Computed values

compound & symmetry & theory & result \\
\hline
monoclinic Au1 Ga1 Hf1 O3 & P2$_1$/c & DFT (r2SCAN) & volume 13 Å³/atom \\
Fe4Al9 & I4/mmm & DFT (r2SCAN) & density 4.61 g/cm³; energy above competing phases 52 meV/atom; cohesive energy 4.12 eV/atom; states at Fermi level 0.15 per eV per atom \\